Within HISS, a C dangling bond (backed by three Si) near the interface of SiO2 on the polar faces of 4H-SiC (model 4) (0.9 Å into the 4H-SiC from interface 2, the C face, (000-1), of 4H-SiC against SiO2) (remark: one site in one model; the same calculation in HSE06 failed its lab check) is found to have a transition level above valence band of 4H-SiC (0/-1) of 2.19 eV.